Calculated properties

Ga-substituted rutile TiO$_2$ with interstitial hydrogen (8-f.u. supercell, 1 Ga_Ti, 1 H_i), lowest arrangement found, stress-free, space group P1, the ideal rutile cell's axes a ≤ b | PBEsol on r2SCAN+rVV10 geometries (remark: not checked against measurements) | mean Born effective charge of Ga along a 3.83 e | mean Born effective charge of Ga along b 3.77 e | mean Born effective charge of Ga along c 4.12 e | mean Born effective charge of Ti along a 5.77 e | mean Born effective charge of Ti along b 5.93 e | mean Born effective charge of Ti along c 7.02 e
gaseous cyclohexanone | binary-encounter-Bethe (BEB) theory on Hartree-Fock orbitals with an ωB97M-V threshold | peak total electron-impact ionization cross section 15.0 Å²